Relaxed structures from a DFT study of B on C's site next to Ge on C's site in C (Fd-3m)

They can include metastable forms and reference structures, such as a clean host or a free molecule. Learned potentials proposed many of the starting structures, and made any amorphous part.

A periodic cell (BC254Ge, charge +1), relaxed in DD-r2SCAN (17.3% exact exchange):
256
Lattice="-7.0916 7.0916 7.0916 7.0916 -7.0916 7.0916 7.0916 7.0916 -7.0916" pbc="T T T"
C 6.202 6.203 -6.2
C 7.085 5.318 -5.319
C 5.318 7.091 -5.315
C 6.201 4.433 -4.431
C 4.431 6.205 -4.43
C 3.546 3.546 -3.546
C 7.084 3.545 -3.546
C 5.316 5.319 -3.544
C 3.546 7.093 -3.546
C 2.661 2.661 -2.658
C 6.201 2.66 -2.658
C 4.431 4.431 -2.66
C 7.964 4.436 -2.655
C 2.66 6.205 -2.661
C 6.2 6.208 -2.658
C 4.43 7.979 -2.66
C 3.546 1.776 -1.774
C 7.085 1.772 -1.773
C 1.778 3.545 -1.769
C 5.316 3.547 -1.772
C 3.545 5.314 -1.777
C 7.081 5.325 -1.766
C 5.314 7.093 -1.773
C 3.542 8.864 -1.778
C 10.637 1.749 -1.745
C 8.836 3.56 -1.745
C 2.662 0.891 -0.886
C 6.202 0.891 -0.888
C 9.749 0.874 -0.871
C 0.905 2.657 -0.866
C 4.431 2.661 -0.886
C 7.967 2.653 -0.876
C 2.66 4.43 -0.886
C 6.2 4.433 -0.883
C 4.428 6.196 -0.895
C 2.65 7.974 -0.899
C 0.003 -0.004 0.009
C 3.547 0.011 -0.008
C 7.095 0.009 -0.004
C 10.638 -0.009 0.011
C 1.782 1.774 0.01
C 5.318 1.776 0
C 8.864 1.772 0.006
C 0.007 3.544 0.011
C 3.546 3.545 0.002
C 7.085 3.549 0.006
C 1.769 5.312 -0.002
C 5.314 5.319 0.002
C 3.536 7.072 -0.019
C 1.735 8.861 -0.036
C 2.603 9.735 0.835
C 2.658 -0.872 0.874
C 6.212 -0.869 0.879
C 9.754 -0.887 0.892
C 0.888 0.888 0.891
C 4.432 0.892 0.885
C 7.979 0.891 0.889
C 11.524 0.885 0.892
C -0.886 2.658 0.892
C 2.663 2.659 0.892
C 6.202 2.66 0.889
C 9.749 2.66 0.89
C 0.886 4.428 0.892
C 4.43 4.431 0.888
C 7.974 4.433 0.891
C 2.65 6.192 0.883
C 6.201 6.206 0.89
C 0.868 7.97 0.879
C 4.414 7.952 0.861
C 0.87 11.524 0.874
C 3.545 -1.745 1.75
C 3.38 8.755 1.664
C 1.744 10.637 1.75
C 10.638 -1.774 1.776
C 7.127 -1.736 1.77
C 1.772 0.006 1.772
C 5.321 0.009 1.77
C 8.874 0.01 1.775
C 0 1.773 1.777
C 3.547 1.776 1.775
C 7.091 1.776 1.773
C 10.639 1.775 1.776
C -1.776 3.543 1.776
C 1.773 3.544 1.776
C 5.317 3.546 1.774
C 8.863 3.547 1.775
C -0.011 5.308 1.775
C 3.542 5.313 1.773
C 7.089 5.319 1.777
C 1.735 7.055 1.77
C 5.31 7.089 1.781
C -0.01 8.861 1.77
C 6.256 -2.604 2.644
C 2.603 7.926 2.644
C 9.753 -2.659 2.661
C 0.876 -0.877 2.653
C 4.433 -0.876 2.658
C 7.996 -0.867 2.658
C -0.89 0.888 2.661
C 2.658 0.89 2.661
C 6.206 0.892 2.659
C 9.755 0.892 2.66
C -2.661 2.659 2.66
C 0.885 2.659 2.661
C 4.431 2.66 2.66
C 7.977 2.661 2.66
C -0.893 4.427 2.66
C 2.657 4.429 2.661
C 6.203 4.431 2.661
C 0.866 6.186 2.658
C 4.428 6.198 2.663
C -0.893 7.976 2.659
C 0.875 9.749 2.658
C -2.661 9.751 2.66
C 7.105 -3.544 3.548
C 8.87 -1.769 3.545
C 5.341 -1.745 3.546
C -0.007 0.006 3.549
C 3.545 0.007 3.546
C 7.099 0.011 3.544
C -1.775 1.774 3.547
C 1.771 1.775 3.547
C 5.316 1.776 3.544
C 8.865 1.776 3.545
C -3.547 3.546 3.545
C -0.002 3.545 3.546
C 3.545 3.545 3.546
C 7.089 3.545 3.545
C -1.777 5.317 3.545
C 1.768 5.312 3.545
C 5.318 5.313 3.549
C -0.012 7.083 3.544
C 3.543 7.077 3.548
C 1.744 8.841 3.546
C -1.777 8.866 3.544
C 1.744 -1.745 3.56
B 3.291 -3.292 3.8
C 7.984 -2.657 4.435
C 2.654 -0.873 4.437
C 6.217 -0.872 4.433
C 0.882 0.89 4.433
C 4.43 0.89 4.433
C 7.977 0.891 4.429
C -0.888 2.66 4.431
C 2.66 2.66 4.431
C 6.199 2.659 4.428
C 9.749 2.661 4.429
C -2.662 4.433 4.429
C 0.886 4.43 4.43
C 4.43 4.429 4.434
C 7.977 4.43 4.431
C -4.431 6.205 4.431
C -0.892 6.205 4.429
C 2.656 6.198 4.435
C 6.208 6.192 4.441
C -2.66 7.983 4.428
C 0.87 7.965 4.433
C 6.256 -4.448 4.488
C 4.5 -2.637 4.455
C 4.447 7.926 4.488
C 2.636 9.682 4.455
C 5.341 -3.547 5.347
C 7.095 -1.772 5.321
C 3.531 -1.745 5.347
C 1.766 0.009 5.325
C 5.319 0.006 5.319
C 8.861 -0.002 5.312
C -0.003 1.777 5.319
C 3.544 1.775 5.32
C 7.081 1.774 5.309
C -1.774 3.549 5.314
C 1.776 3.546 5.315
C 5.315 3.544 5.318
C 8.86 3.545 5.313
C -3.546 5.322 5.313
C 0.001 5.321 5.312
C 3.546 5.312 5.323
C 7.093 5.312 5.322
C -5.313 7.089 5.322
C -1.775 7.101 5.309
C 1.77 7.087 5.321
C 7.127 -5.322 5.356
C 5.321 7.055 5.356
C 6.212 -6.213 6.223
C 4.433 -4.434 6.216
C 2.654 -2.655 6.219
C 6.217 -2.659 6.221
C 0.882 -0.883 6.209
C 4.438 -0.877 6.215
C 7.977 -0.888 6.205
C -0.89 0.889 6.206
C 2.658 0.89 6.209
C 6.2 0.888 6.203
C -2.663 2.662 6.198
C 0.894 2.662 6.197
C 4.429 2.659 6.206
C 7.957 2.657 6.186
C -4.436 4.435 6.198
C -0.883 4.441 6.192
C 2.66 4.43 6.205
C 6.199 4.428 6.205
C -6.205 6.204 6.206
C -2.658 6.225 6.186
C 0.886 6.205 6.205
C 4.433 6.186 6.225
C 5.321 -5.322 7.101
C 3.545 -3.546 7.099
C 1.766 -1.767 7.102
C 5.319 -1.773 7.098
C -0.006 0.005 7.097
C 3.542 0.006 7.098
C 7.082 -0.004 7.088
C -1.781 1.78 7.089
C 1.772 1.777 7.093
C 5.314 1.773 7.091
C -3.549 3.548 7.077
C 3.545 3.545 7.093
C 7.08 3.544 7.084
C 0.019 3.554 7.072
C -5.321 5.32 7.088
C 1.779 5.321 7.09
C 5.316 5.308 7.102
C -1.771 5.355 7.056
C -2.645 4.488 7.926
C 4.43 -2.659 7.982
C 2.658 -0.883 7.982
C 6.2 -0.889 7.98
C 0.885 0.889 7.981
C 4.43 0.888 7.981
C -0.862 2.677 7.953
C 2.66 2.66 7.979
C 6.199 2.658 7.977
C 0.899 4.441 7.974
C 4.431 4.427 7.984
C -1.665 3.711 8.756
C 3.544 -1.772 8.867
C 1.772 0.001 8.869
C 5.314 -0.001 8.865
C 0.002 1.78 8.872
C 3.544 1.774 8.866
C 1.777 3.549 8.864
C 5.315 3.543 8.867
C -4.456 4.454 9.683
C 2.66 -2.661 9.752
C 0.894 -0.895 9.754
C 4.429 -0.886 9.751
C -0.862 0.861 9.769
C 2.66 0.887 9.752
Ge -2.678 2.676 9.768
C 0.893 2.662 9.754
C 1.776 -1.777 10.638
C 0.019 -0.02 10.646
C 3.545 0.001 10.637
C 1.777 1.772 10.641
C -1.665 1.664 10.803
C 0.899 0.882 11.533

A periodic cell (BC254Ge, net moment 1 μB), relaxed in DD-r2SCAN (17.3% exact exchange):
256
Lattice="-7.0916 7.0916 7.0916 7.0916 -7.0916 7.0916 7.0916 7.0916 -7.0916" pbc="T T T"
C 6.202 6.203 -6.201
C 7.084 5.321 -5.319
C 5.316 7.092 -5.316
C 6.201 4.433 -4.431
C 4.431 6.205 -4.431
C 3.546 3.545 -3.546
C 7.085 3.547 -3.545
C 5.316 5.319 -3.545
C 3.545 7.093 -3.546
C 2.661 2.66 -2.659
C 6.201 2.66 -2.659
C 4.43 4.43 -2.662
C 7.966 4.436 -2.656
C 6.2 6.208 -2.659
C 4.43 7.979 -2.661
C 9.703 2.616 -2.613
C 3.546 1.776 -1.774
C 7.084 1.773 -1.771
C 1.777 3.545 -1.77
C 5.316 3.546 -1.772
C 3.545 5.312 -1.779
C 7.084 5.322 -1.77
C 5.315 7.091 -1.775
C 3.542 8.864 -1.778
C 10.632 1.757 -1.749
C 8.834 3.543 -1.743
C 2.662 0.891 -0.886
C 6.202 0.891 -0.888
C 9.75 0.877 -0.873
C 0.903 2.658 -0.868
C 4.431 2.661 -0.886
C 7.96 2.659 -0.87
C 2.659 4.43 -0.888
C 6.2 4.432 -0.884
C 4.428 6.193 -0.899
C 2.65 7.973 -0.9
C 0.002 -0.003 0.008
C 3.545 0.01 -0.007
C 7.093 0.008 -0.003
C 10.637 -0.007 0.01
C 1.781 1.775 0.009
C 5.316 1.776 0.001
C 8.861 1.773 0.007
C 0.006 3.545 0.01
C 3.545 3.545 0.001
C 7.081 3.546 0.009
C 1.769 5.312 -0.002
C 5.315 5.317 0
C 3.54 7.066 -0.026
C 1.738 8.863 -0.033
C 2.609 9.735 0.841
C 2.658 -0.873 0.877
C 6.211 -0.871 0.88
C 9.754 -0.886 0.891
C 0.887 0.889 0.891
C 4.431 0.891 0.886
C 7.979 0.891 0.889
C 11.523 0.886 0.891
C -0.887 2.659 0.891
C 2.662 2.659 0.892
C 6.2 2.661 0.891
C 9.749 2.66 0.89
C 0.885 4.428 0.891
C 4.43 4.431 0.887
C 7.974 4.432 0.89
C 2.65 6.192 0.881
C 6.202 6.204 0.888
C 4.412 7.944 0.853
C 0.87 7.971 0.88
C 0.872 11.524 0.877
C 3.398 8.743 1.651
C 10.637 -1.774 1.776
C 3.54 -1.749 1.757
C 7.123 -1.74 1.771
C 1.769 0.007 1.773
C 5.319 0.007 1.771
C 8.873 0.009 1.775
C -0.002 1.774 1.776
C 3.546 1.775 1.775
C 7.09 1.776 1.774
C 10.638 1.775 1.775
C -1.776 3.544 1.775
C 1.773 3.545 1.776
C 5.315 3.546 1.775
C 8.863 3.546 1.775
C -0.01 5.31 1.775
C 3.542 5.314 1.772
C 7.091 5.317 1.776
C 1.738 7.059 1.771
C 5.313 7.085 1.777
C -0.009 8.863 1.771
C -1.776 10.636 1.775
C 1.748 10.642 1.757
C 2.612 -2.613 2.617
C 6.25 -2.61 2.644
C 2.609 7.932 2.644
C 9.752 -2.659 2.66
C 0.869 -0.87 2.659
C 4.432 -0.878 2.659
C 7.994 -0.868 2.658
C -0.892 0.891 2.661
C 2.658 0.89 2.66
C 6.205 0.891 2.659
C 9.754 0.892 2.659
C -2.661 2.66 2.66
C 0.885 2.66 2.661
C 4.43 2.66 2.66
C 7.977 2.661 2.66
C -0.893 4.428 2.659
C 2.658 4.43 2.66
C 6.203 4.431 2.66
C 0.867 6.188 2.658
C 4.429 6.198 2.661
C -0.892 7.977 2.659
C -2.661 9.752 2.66
C 0.877 9.751 2.659
C 7.103 -3.545 3.547
C 8.868 -1.77 3.545
C 1.742 -1.743 3.543
C -0.01 0.009 3.546
C 3.544 0.005 3.547
C 7.097 0.01 3.545
C -1.776 1.775 3.546
C 1.771 1.775 3.546
C 5.315 1.775 3.544
C 8.864 1.776 3.545
C -0.002 3.545 3.545
C 3.545 3.545 3.545
C 7.089 3.545 3.545
C -1.777 5.318 3.545
C 1.769 5.314 3.545
C 5.318 5.314 3.549
C -3.546 7.093 3.545
C -0.011 7.085 3.545
C 3.543 7.079 3.547
C -1.776 8.867 3.544
C 5.334 -1.749 3.55
C 1.748 8.848 3.55
B 3.352 -3.353 3.739
C 7.982 -2.657 4.434
C 2.655 -0.876 4.436
C 6.214 -0.873 4.432
C 9.751 -0.888 4.43
C 0.882 0.89 4.432
C 4.43 0.89 4.433
C 7.977 0.891 4.428
C -0.888 2.66 4.431
C 2.661 2.66 4.43
C 6.199 2.659 4.428
C 9.749 2.66 4.43
C -2.661 4.433 4.43
C 0.886 4.431 4.43
C 4.43 4.43 4.433
C 7.978 4.43 4.431
C -4.431 6.204 4.431
C -0.892 6.205 4.428
C 2.656 6.2 4.434
C 6.209 6.192 4.44
C -2.661 7.983 4.428
C 0.872 7.968 4.432
C 6.25 -4.448 4.482
C 4.474 -2.613 4.479
C 4.447 7.932 4.482
C 5.334 -3.542 5.342
C 7.093 -1.772 5.32
C 3.547 -1.743 5.348
C 1.769 0.006 5.322
C 5.318 0.007 5.321
C 8.861 -0.002 5.312
C -0.001 1.776 5.317
C 3.544 1.775 5.319
C 7.081 1.775 5.31
C -1.773 3.548 5.314
C 1.778 3.546 5.312
C 5.315 3.545 5.318
C 8.86 3.545 5.314
C -3.546 5.322 5.314
C 0.001 5.321 5.312
C 3.546 5.314 5.322
C 7.092 5.312 5.322
C -5.313 7.09 5.322
C -1.776 7.101 5.31
C 1.77 7.089 5.32
C 7.123 -5.32 5.352
C 5.319 7.059 5.352
C 6.211 -6.212 6.221
C 4.432 -4.433 6.214
C 2.655 -2.656 6.216
C 6.214 -2.659 6.219
C 0.883 -0.884 6.207
C 4.431 -0.87 6.222
C 7.976 -0.888 6.204
C -0.889 0.888 6.204
C 2.658 0.89 6.208
C 6.2 0.889 6.203
C -2.662 2.661 6.198
C 0.898 2.663 6.193
C 4.43 2.66 6.205
C 7.959 2.658 6.188
C -4.435 4.434 6.2
C -0.883 4.44 6.192
C 2.661 4.431 6.204
C 6.2 4.428 6.205
C -6.205 6.204 6.206
C -2.659 6.223 6.188
C 0.886 6.206 6.204
C 4.433 6.188 6.223
C 5.319 -5.321 7.099
C 3.544 -3.545 7.097
C 1.769 -1.77 7.098
C 5.318 -1.771 7.098
C -0.004 0.003 7.094
C 3.544 0.009 7.101
C 7.082 -0.003 7.089
C -1.778 1.777 7.085
C 1.774 1.776 7.091
C 5.315 1.774 7.092
C -3.548 3.547 7.079
C 3.545 3.545 7.093
C 7.08 3.545 7.085
C 0.024 3.55 7.066
C -5.321 5.32 7.089
C 1.778 5.321 7.09
C 5.316 5.31 7.101
C -1.773 5.352 7.059
C -0.854 2.679 7.944
C -2.645 4.482 7.932
C 4.43 -2.659 7.981
C 2.658 -0.884 7.982
C 6.2 -0.888 7.98
C 0.886 0.888 7.98
C 4.429 0.891 7.983
C 2.66 2.66 7.979
C 6.199 2.659 7.977
C 0.898 4.44 7.973
C 4.431 4.428 7.983
C -1.653 3.693 8.743
C 3.544 -1.773 8.866
C 1.774 0 8.867
C 5.315 0.001 8.866
C 0.006 1.777 8.869
C 3.545 1.775 8.867
C 1.777 3.548 8.864
C 2.661 -2.662 9.752
C 0.898 -0.899 9.754
C 4.43 -0.886 9.751
C -0.854 0.853 9.77
C 2.66 0.887 9.752
Ge -2.671 2.669 9.761
C 0.892 2.661 9.753
C 3.545 -3.546 10.637
C 1.778 -1.779 10.637
C 0.024 -0.026 10.642
C 1.777 1.772 10.64
C -1.653 1.651 10.785
C 0.898 0.881 11.532

A periodic cell (BC254Ge, charge -1), relaxed in DD-r2SCAN (17.3% exact exchange):
256
Lattice="-7.0916 7.0916 7.0916 7.0916 -7.0916 7.0916 7.0916 7.0916 -7.0916" pbc="T T T"
C 7.965 6.142 -4.369
C 6.167 7.995 -4.393
C 5.318 5.318 -3.545
C 8.856 5.283 -3.51
C 7.086 7.082 -3.529
C 5.29 8.864 -3.517
C 9.75 2.655 -2.656
C 4.434 4.434 -2.661
C 7.983 4.409 -2.636
C 6.199 6.207 -2.649
C 4.417 7.98 -2.643
C 7.093 1.771 -1.771
C 5.325 3.548 -1.775
C 8.863 3.533 -1.76
C 3.548 5.325 -1.775
C 7.092 5.315 -1.766
C 1.772 7.093 -1.772
C 5.313 7.092 -1.765
C 3.538 8.863 -1.765
C 6.208 0.886 -0.886
C 9.748 0.885 -0.886
C 4.445 2.664 -0.891
C 7.979 2.652 -0.879
C 11.52 2.659 -0.886
C 2.665 4.445 -0.893
C 6.208 4.434 -0.884
C 9.75 4.429 -0.882
C 0.887 6.207 -0.886
C 4.433 6.209 -0.883
C 2.655 7.978 -0.882
C 0.886 9.748 -0.886
C 4.43 9.748 -0.883
C 2.657 11.513 -0.892
C 1.895 1.908 -0.135
C 7.093 0 0.002
C 5.323 1.773 0
C 8.863 1.769 0.004
C 12.398 1.773 0
C 7.093 3.544 0.002
C 10.633 3.548 0.003
C -0.001 3.557 0
C 3.574 3.574 0
C 1.775 5.324 -0.001
C 5.326 5.326 0.002
C 0.003 7.093 0.004
C 3.545 7.092 0.002
C 1.772 8.863 0.002
C 0 10.632 0
C 3.549 10.631 0.001
C 1.781 12.393 -0.005
C 6.207 -0.888 0.888
C 9.748 -0.887 0.887
Ge 0.899 0.873 0.9
C 4.437 0.885 0.888
C 7.978 0.885 0.888
C 11.517 0.886 0.887
C 2.698 2.697 0.869
C 6.208 2.659 0.887
C 9.748 2.659 0.888
C 0.886 4.439 0.887
C 4.448 4.447 0.884
C 7.978 4.432 0.887
C -0.887 6.207 0.888
C 2.659 6.207 0.887
C 6.209 6.209 0.886
C 0.887 7.978 0.888
C 4.432 7.977 0.887
C -0.887 9.748 0.887
C 2.66 9.748 0.888
C 0.888 11.519 0.888
C 7.093 -1.773 1.773
C 5.323 -0.003 1.776
C 8.863 0.001 1.772
C 12.401 0.001 1.772
C 3.562 1.778 1.782
C 7.093 1.771 1.772
C 10.632 1.774 1.775
C 8.863 3.545 1.773
C 1.772 3.554 1.772
C 5.326 3.551 1.773
C -0.002 5.324 1.775
C 3.547 5.322 1.772
C 7.093 5.319 1.772
C -1.773 7.093 1.773
C 1.771 7.092 1.772
C 5.319 7.092 1.772
C 0.002 8.863 1.772
C 3.546 8.862 1.773
C 1.775 10.633 1.776
C -0.006 12.393 1.782
B 1.922 -0.149 1.922
C -0.136 1.908 1.895
C 9.75 -2.657 2.656
C 4.444 -0.893 2.666
C 7.979 -0.883 2.656
C 11.521 -0.887 2.66
C 2.722 0.899 2.723
C 6.207 0.885 2.661
C 9.748 0.886 2.66
C 0.869 2.697 2.699
C 4.442 2.665 2.658
C 7.977 2.655 2.656
C 11.51 2.666 2.666
C -0.893 4.445 2.666
C 2.659 4.435 2.66
C 6.208 4.431 2.656
C 9.747 4.434 2.659
C 0.886 6.207 2.66
C 4.43 6.205 2.656
C -0.882 7.978 2.656
C 2.655 7.977 2.656
C 6.205 7.976 2.657
C 0.887 9.748 2.661
C 4.435 9.746 2.659
C -0.893 11.513 2.658
C 2.665 11.511 2.666
C 5.325 -1.776 3.549
C 8.864 -1.764 3.537
C 7.093 0 3.546
C 10.634 0.001 3.548
C 8.863 1.771 3.545
C 3.546 3.546 3.546
C 7.093 3.538 3.538
C 10.63 3.548 3.549
C -1.776 5.325 3.549
C 1.771 5.322 3.548
C 5.316 5.316 3.539
C 8.863 5.317 3.543
C 0.002 7.092 3.545
C 3.536 7.092 3.537
C 7.09 7.089 3.541
C -1.765 8.863 3.538
C 1.772 8.862 3.546
C 5.316 8.862 3.542
C 3.548 10.631 3.549
C 3.581 0.008 3.582
C 1.781 1.778 3.563
C 5.325 1.772 3.55
C 0 3.574 3.575
C 0.001 10.631 3.55
C 4.434 -2.662 4.435
C 7.981 -2.643 4.416
C 2.665 -0.893 4.445
C 6.209 -0.886 4.436
C 9.75 -0.883 4.43
C 0.888 0.885 4.438
C 7.978 0.886 4.433
C -0.892 2.664 4.445
C 2.657 2.665 4.443
C 6.207 2.655 4.431
C 9.747 2.656 4.433
C -2.662 4.434 4.434
C 0.884 4.447 4.448
C 4.43 4.43 4.431
C 7.975 4.416 4.417
C -0.884 6.209 4.433
C 2.655 6.205 4.43
C 6.198 6.199 4.419
C -2.644 7.98 4.417
C 0.887 7.977 4.433
C 4.415 7.974 4.416
C -0.883 9.748 4.431
C 4.455 0.881 4.456
C 5.319 -3.547 5.32
C 8.864 -3.513 5.286
C 3.548 -1.776 5.326
C 7.094 -1.769 5.317
C 1.775 -0.003 5.323
C 5.331 0.001 5.332
C 0 1.773 5.324
C 3.549 1.772 5.325
C 7.093 1.771 5.321
C -1.775 3.548 5.326
C 5.316 3.539 5.317
C 8.864 3.538 5.314
C 1.772 3.551 5.327
C -3.546 5.318 5.319
C 0.001 5.326 5.327
C 3.539 5.316 5.317
C 7.091 5.29 5.29
C -1.765 7.092 5.314
C 1.771 7.092 5.32
C 5.286 7.091 5.286
C -3.517 8.864 5.29
C 3.541 8.862 5.317
C 7.997 -4.389 6.162
C 6.205 -2.656 6.206
C 0.887 -0.888 6.208
C 4.435 -0.886 6.21
C -0.887 0.886 6.209
C 2.66 0.885 6.208
C 6.212 0.885 6.212
C 0.886 2.659 6.209
C 4.43 2.655 6.208
C -0.884 4.434 6.209
C 2.655 4.431 6.209
C 6.2 4.419 6.2
C -2.649 6.207 6.199
C 0.886 6.209 6.21
C 4.419 6.199 6.199
C 7.96 6.166 6.167
C -4.394 7.995 6.167
C 6.161 7.959 6.162
C 6.956 6.969 6.956
C 1.772 -1.773 7.094
C 5.316 -1.769 7.094
C 0.002 0 7.093
C 3.546 0 7.094
C -1.772 1.771 7.094
C 1.772 1.771 7.093
C 5.32 1.771 7.094
C 0.002 3.544 7.094
C 3.538 3.538 7.094
C -1.767 5.315 7.093
C 1.772 5.319 7.094
C 5.29 5.29 7.092
C -3.529 7.082 7.087
C 3.54 7.089 7.09
C 6.161 -4.389 7.997
C 4.415 -2.643 7.982
C 2.655 -0.883 7.98
C 0.887 0.885 7.979
C 4.432 0.886 7.979
C -0.88 2.652 7.98
C 2.655 2.655 7.978
C -2.637 4.409 7.983
C 0.887 4.432 7.979
C 4.417 4.416 7.976
C -4.37 6.142 7.966
C 6.167 6.166 7.961
C 5.286 -3.513 8.865
C 3.536 -1.764 8.865
C 1.771 0.001 8.864
C 0.003 1.769 8.863
C 3.545 1.771 8.864
C -1.76 3.533 8.863
C 1.772 3.545 8.864
C 5.313 3.538 8.865
C -3.511 5.283 8.857
C 3.542 5.317 8.863
C 0.886 -0.887 9.749
C 2.659 0.886 9.749
C 0.887 2.659 9.749
C 4.433 2.656 9.747
C 4.43 -0.883 9.751
C -0.882 4.429 9.751
C 3.547 0.001 10.634
C 1.775 1.774 10.633
C 0.002 3.548 10.633
C 3.548 3.548 10.631
C 2.659 -0.887 11.521
C 0.886 0.886 11.518
C -0.887 2.659 11.52
C 2.665 2.666 11.511
C 1.772 0.001 12.402
C -0.001 1.773 12.399
